Simulation summary

At the r2SCAN level, the zirconium sulfide Zr2S [P6_3/mmc] (2.5 GPa) shows a relative volume change of -1.925 %.
According to HSE06, palmierite-type Nb2Ba3O8 [R-3m] (4.5 GPa) has a relative volume change of -5.671 %.
At the HSE06 level, chalcopyrite silver gallium diselenide (4 GPa) shows a relative volume change of -6.066 %.
At the HSE06 level, the sodium scandium silver chloride NaScAg2Cl6 [R3] (1.5 GPa) shows a relative volume change of -4.551 %.
At the PBEsol level, intermetallic FeRu4In5 [P4/mmm] (2.5 GPa) shows a relative volume change of -1.436 %.
At the r2SCAN level, intermetallic Ti2Rh [I4/mmm] (7.5 GPa) shows a relative volume change of -3.944 %.
At the r2SCAN level, In3GaP4 [R-3m] (at 1.5 GPa) shows a relative volume change of -1.641 %.
According to r2SCAN, intermetallic MoPt4Ni3 [I4/mmm] (3 GPa) has a relative volume change of -1.133 %.
At the r2SCAN level, intermetallic Nb7Co6 [R-3m] (8 GPa) shows a relative volume change of -3.279 %.
At the r2SCAN level, intermetallic NiAg2Cu4 [R3m] (5 GPa) shows a relative volume change of -3.165 %.
At the r2SCAN level, CuZr2AsP [P3m1] (10 GPa) shows a relative volume change of -6.339 %.
According to HSE06+D3, Ga2InTeSe2 [P3m1] (0.5 GPa) has a relative volume change of -2.743 %.
At the r2SCAN level, HfNb2WC3 [R3m] (at 6 GPa) shows a relative volume change of -2.087 %.
At the r2SCAN level, Ge5Si5C4 [R3m] (2 GPa) shows a relative volume change of -1.912 %.
According to r2SCAN, Ba2SrHf3O9 [P4/mmm] (at 3 GPa) has a relative volume change of -1.620 %.
According to r2SCAN, the scandium ruthenium selenide Sc6RuSe2 [P-62m] (12 GPa) has a relative volume change of -10.89 %.